Computed values

| compound | space group | case | theory | remark | result |
|---|---|---|---|---|---|
| GdLuTi₄Ir₄ | #123 | 1 + 1 superlattice | DFT (r2SCAN) | - | electronic DOS in a window of about ±0.4 eV centered on the Fermi energy 0.794 states/eV per atom; spin polarization ratio near the Fermi energy 2.41 %; highest spin magnetic moment among all atomic sites 7.330 μB |
| GdZn₂Ge₂ | #139 | - | BEEF-vdW | - | electronic DOS in a window of about ±0.4 eV centered on the Fermi energy 0.665 states/eV per atom; spin polarization ratio near the Fermi energy -52.64 %; highest spin magnetic moment among all atomic sites 6.708 μB |
| Pd2Si | Fm-3m | - | SCAN | - | electronic DOS in a window of about ±0.4 eV centered on the Fermi energy 0.468 states/eV per atom |
| NbNi₂ | #71 | - | LDA (VWN) | - | electronic DOS in a window of about ±0.4 eV centered on the Fermi energy 0.750 states/eV per atom |
| Zr₂ZnN | #63 | - | r²SCAN+SOC | - | electronic DOS in a window of about ±0.4 eV centered on the Fermi energy 0.420 states/eV per atom |
| Zr2Ir4SnSi | Amm2 | 1 + 1 superlattice | vdW-DF-cx | - | electronic DOS in a window of about ±0.4 eV centered on the Fermi energy 0.561 states/eV per atom |
| TiV2Mo | Immm | - | mBEEF | - | electronic DOS in a window of about ±0.4 eV centered on the Fermi energy 1.337 states/eV per atom |
| MnNiSe₂ | #115 | - | optPBE-vdW | - | electronic DOS in a window of about ±0.4 eV centered on the Fermi energy 0.838 states/eV per atom |
| ScTiAu₂ | #25 | 1 + 1 superlattice | HSEsol | - | electronic DOS in a window of about ±0.4 eV centered on the Fermi energy 0.442 states/eV per atom; spin polarization ratio near the Fermi energy -8.08 %; highest phonon frequency at q = 0 for the cell used in the calculation 229.4 cm⁻¹; highest spin magnetic moment among all atomic sites 0.827 μB |
| TaTiSi₂ | #26 | 2 + 2 superlattice | DFT (LDA) | - | electronic DOS in a window of about ±0.4 eV centered on the Fermi energy 0.521 states/eV per atom |
| AgAuF₄ | #47 | 1 + 1 superlattice | SCAN+rVV10 | - | electronic DOS in a window of about ±0.4 eV centered on the Fermi energy 0.417 states/eV per atom |
| InSn | #123 | 1 + 1 superlattice | DFT (LDA) | - | electronic DOS in a window of about ±0.4 eV centered on the Fermi energy 0.502 states/eV per atom |
| BaSrGa6Al2 | P4mm | 1 + 1 superlattice | DFT (r2SCAN) | - | electronic DOS in a window of about ±0.4 eV centered on the Fermi energy 0.260 states/eV per atom |
| Zr₂Mn₂GaGeC₂ | #187 | 1 + 1 superlattice | AM05 | - | electronic DOS in a window of about ±0.4 eV centered on the Fermi energy 0.562 states/eV per atom; spin polarization ratio near the Fermi energy -10.13 %; highest spin magnetic moment among all atomic sites 1.241 μB |
| MgLaCu2 | P63/mmc | - | PBEsol+SOC | - | electronic DOS in a window of about ±0.4 eV centered on the Fermi energy 0.687 states/eV per atom |
| TaNbS₄ | #156 | 4 + 4 superlattice | rVV10 | - | electronic DOS in a window of about ±0.4 eV centered on the Fermi energy 0.579 states/eV per atom |
| SrAgIn2Sn | I4mm | - | TASK | - | electronic DOS in a window of about ±0.4 eV centered on the Fermi energy 0.190 states/eV per atom |
| NbRu₂Al | #123 | - | hybrid DFT (HSE06) | - | electronic DOS in a window of about ±0.4 eV centered on the Fermi energy 0.087 states/eV per atom |
| Mo₆MgCd | #115 | 2 + 2 superlattice | DFT (r2SCAN) | doubtful: the average over energy may be far from the value at the Fermi level itself, and can even change the other way | electronic DOS in a window of about ±0.4 eV centered on the Fermi energy 0.718 states/eV per atom |
| Co₂InS₂ | #139 | - | vdW-DF2 | - | electronic DOS in a window of about ±0.4 eV centered on the Fermi energy 0.757 states/eV per atom; spin polarization ratio near the Fermi energy 16.68 %; highest spin magnetic moment among all atomic sites 0.684 μB |
| NbTaGa | #194 | - | DFT-PBEsol | - | electronic DOS in a window of about ±0.4 eV centered on the Fermi energy 0.729 states/eV per atom |
| TaNi3 | Pmmn | - | DFT (r2SCAN) | - | electronic DOS in a window of about ±0.4 eV centered on the Fermi energy 0.583 states/eV per atom |
| YbNiPtAs2 | Cmme | 1 + 1 superlattice | hybrid DFT (HSE06) | doubtful | electronic DOS in a window of about ±0.4 eV centered on the Fermi energy 0.329 states/eV per atom |
| Sr₂Pd₂Ga | #43 | - | r²SCAN+D3(BJ) | - | electronic DOS in a window of about ±0.4 eV centered on the Fermi energy 0.472 states/eV per atom |